Simulation summary

With hybrid DFT (HSE06), we obtain for Ag3NbS2Se2 in Cmm2 a computed lowest direct bandgap of 2.786 eV.
With hybrid DFT (HSE06), we obtain for SnPbGe4Si10 in Amm2 (+0.75% biaxial strain in the (010) plane) a computed lowest direct bandgap of 0.967 eV.